First-principles data

Q: What does DFT (PBEsol) give for Ga4Co3Ti (P4/mmm, no. 123)?
A: The elastic constant C33 is 220.2 GPa, the elastic constant C44 is 124.1 GPa, the Poisson's ratio (Hill average) is 0.291, the longitudinal speed of sound in a polycrystal is 5.833 km/s, the transverse speed of sound in a polycrystal is 3.165 km/s and the elastic Debye temperature is 454.6 K.

Task: estimate the r2SCAN meta-GGA result for Rb2Mg2SbBi (P4mm, no. 99).
Answer: density 4.348 g/cm³, mean distance to the nearest neighbour 3.221 Å, lattice constant a 4.929 Å, lattice constant c 8.649 Å and mean distance from the Rb site to its 13 nearest neighbours 3.996 Å

Q: What does r2SCAN meta-GGA give for HfNa2Cl4Br2 (I4/m, no. 87)?
A: The density is 3.341 g/cm³, the mean distance to the nearest neighbour is 2.577 Å, the lattice constant a is 7.625 Å, the lattice constant c is 8.996 Å and the mean distance from the Na site to its 12 nearest neighbours is 3.677 Å.

Q: What does HSE06 hybrid DFT give for Ni8CrV (P4/m, no. 83)?
A: The density of states within about 0.4 eV of the Fermi level is 0.654 states/eV per atom, the shear modulus (Hill average) is 86.81 GPa, the Young's modulus (Hill average) is 231.8 GPa, the highest zone-centre vibration of the computed cell is 281.7 cm⁻¹, the energy of mixing from VNi4 and CrNi4 in the I4/m structure is -5.443 meV/atom and the Poisson's ratio (Hill average) is 0.335.

Task: estimate the DFT (PBEsol) result for AgScF4 (P4/mmm, no. 123).
Answer: elastic constant C33 166.1 GPa, elastic constant C44 16.88 GPa, Poisson's ratio (Hill average) 0.348, longitudinal speed of sound in a polycrystal 5.358 km/s, transverse speed of sound in a polycrystal 2.590 km/s and elastic Debye temperature 373.2 K

Q: What does G0W0+BSE give for Li2ScO6Cl (R-3)?
A: The binding energy of the lowest direct exciton is 1.398 eV and the refractive index at 589 nm with excitons is 1.973.

Q: What does SCAN+rVV10 give for Sr2Ru4GaGeAs2 (Amm2)?
A: The density of states within about 0.4 eV of the Fermi level is 0.458 states/eV per atom.

Task: estimate the Stillinger-Weber (force field) result for ordered Hg0.5Cd0.5S (Cm, no. 8).
Answer: lowest optical phonon at the zone centre (negative if imaginary) 64.98 cm⁻¹